Formula; Space group; System; Functional; Remark; Result
CH₂⁻ + SH channel of dissociative attachment to CH₂SH in the gas phase; -; parent molecule: sulfanylmethyl radical; ωB97M-V//ωB97X-D3(BJ); not checked against measurements; thermochemical threshold energy at 0 K 3.21 eV
an O vacancy in a stack of amorphous ZrO2 between TiN(001) electrodes with 5.2 more O per nm²; -; 1.9 Å from the electrode's outer plane at interface 1, at a site bonded to 1 Ti + 2 Zr, 8.6×10¹³ per cm²; HSE; "one site in one model; only metastable here; includes a wider rearrangement of the stack; not checked against measurements"; "formation energy at the electrode's Fermi level (against O2 molecules) 5.50 eV; scavenging energy to move this site's O into the electrode (negative if favourable) (on an inner site of the electrode's N, which is pushed towards the interface or into it) 5.33 eV; scavenging energy to move this site's O into the electrode (negative if favourable) (in a vacancy of N that the electrode already has) 1.16 eV; energy to move this site's O to the nearer interface (negative if favourable) 4.38 eV"
pristine Rh(111); -; "N atom (in C6H18N3Sn; bonded to 2 C and Sn, and to Rh of the surface; one of 2 alike) of reacted Sn(NMe2)4 (split into C6H18N3Sn (on Rh) and C2H6N (on Rh)), surface coverage 1.01 nm⁻²"; r2SCAN ΔSCF on r2SCAN+rVV10 geometries; "not checked against measurements; other products may be lower"; "core-level N 1s binding-energy shift (relative to N bonded to 2 C and Sn in gaseous Sn(NMe2)4, after adding the adsorbate-free surface's work function) 0.09 eV; initial-state part of the N 1s shift (relative to N bonded to 2 C and Sn in gaseous Sn(NMe2)4, after adding the adsorbate-free surface's work function) 2.53 eV; final-state (screening) part of the N 1s shift (relative to N bonded to 2 C and Sn in gaseous Sn(NMe2)4, after adding the adsorbate-free surface's work function) -2.44 eV"
Ti; P63/mmc; Co on Ti's site at the prismatic ⟨a⟩ edge dislocation, Burgers vector 1/3⟨11-20⟩, line along [0001], glide plane (1-100), one defect per 9.2 Å of line; GGA-PBEsol; the same calculation in r2SCAN missed its lab check in other metals; binding energy to the dislocation (positive if they attract) 1.12 eV